vdW-DF3-opt2 predicts that Cu1 Hf1 Ir1 Sc1(110) surface [F-43m] (slab thickness = 9.1 Å) has a D(E) averaged from about 0.2 eV below to about 0.2 eV above E_F of 0.705 states/eV per atom.